DFT results

Cs4Tl2O in R-3m; r2SCAN; thallium electric field gradient (V_zz) -6.41 ×10²¹ V/m²; EFG asymmetry (Tl) 0.37
WTe2I in Pmmn; r2SCAN+rVV10; tungsten electric field gradient (V_zz) -18.8 ×10²¹ V/m²; EFG asymmetry (W) 0.89
Rb3InO6H6 in R-3c; r2SCAN; rubidium electric field gradient (V_zz) 6.04 ×10²¹ V/m²; EFG asymmetry (Rb) 0.36; Rb quadrupolar coupling constant C_Q (absolute value) 19.5 MHz; highest ν_NQR(Rb) 9.96 MHz; indium electric field gradient (V_zz) -2.41 ×10²¹ V/m²; EFG asymmetry (In) 0.00
Ru2NiB2 in P4/mbm; r2SCAN; nickel electric field gradient (V_zz) -3.83 ×10²¹ V/m²; EFG asymmetry (Ni) 0.00; Ni quadrupolar coupling constant C_Q (absolute value) 15.0 MHz; highest ν_NQR(Ni) 7.49 MHz; ruthenium electric field gradient (V_zz) 2.49 ×10²¹ V/m²; EFG asymmetry (Ru) 1
AlMn5 in C2/m; r2SCAN; aluminum electric field gradient (V_zz) -0.90 ×10²¹ V/m²; EFG asymmetry (Al) 0.14; Al quadrupolar coupling constant C_Q (absolute value) 3.18 MHz; highest ν_NQR(Al) 0.949 MHz
natroxalate (sodium oxalate); r2SCAN; sodium electric field gradient (V_zz) 0.98 ×10²¹ V/m²; EFG asymmetry (Na) 0.83; Na quadrupolar coupling constant C_Q (absolute value) 2.47 MHz; highest ν_NQR(Na) 1.37 MHz; carbon electric field gradient (V_zz) 3.93 ×10²¹ V/m²; EFG asymmetry (C) 0.22
TlPd5Se in P4/mmm; r2SCAN; thallium electric field gradient (V_zz) -1.74 ×10²¹ V/m²; EFG asymmetry (Tl) 0.00; selenium electric field gradient (V_zz) 3.16 ×10²¹ V/m²; EFG asymmetry (Se) 0.00
GeI3Cl in Pmn21; r2SCAN+rVV10; germanium electric field gradient (V_zz) 1.13 ×10²¹ V/m²; EFG asymmetry (Ge) 0.32; Ge quadrupolar coupling constant C_Q (absolute value) 5.35 MHz; highest ν_NQR(Ge) 0.884 MHz; chlorine electric field gradient (V_zz) 25.0 ×10²¹ V/m²; EFG asymmetry (Cl) 0.05
SnGa2Y5 in I4/mcm; r2SCAN; gallium electric field gradient (V_zz) 5.55 ×10²¹ V/m²; EFG asymmetry (Ga) 0.65; Ga quadrupolar coupling constant C_Q (absolute value) 22.9 MHz; highest ν_NQR(Ga) 12.3 MHz; tin electric field gradient (V_zz) 1.98 ×10²¹ V/m²; EFG asymmetry (Sn) 0.00
LiCm(CN2)2 in P21/m; r2SCAN; lithium electric field gradient (V_zz) 0.151 ×10²¹ V/m²; EFG asymmetry (Li) 0.45; Li quadrupolar coupling constant C_Q (absolute value) 0.146 MHz; highest ν_NQR(Li) 0.075 MHz
ScY4Se4 in I4/m; r2SCAN; selenium electric field gradient (V_zz) -1.03 ×10²¹ V/m²; EFG asymmetry (Se) 0.27
manganese diselenide in R-3m; r2SCAN+rVV10; manganese electric field gradient (V_zz) 0.10 ×10²¹ V/m²; EFG asymmetry (Mn) 0.09; Mn quadrupolar coupling constant C_Q (absolute value) 0.832 MHz; highest ν_NQR(Mn) 0.249 MHz; selenium electric field gradient (V_zz) -2.08 ×10²¹ V/m²; EFG asymmetry (Se) 0.02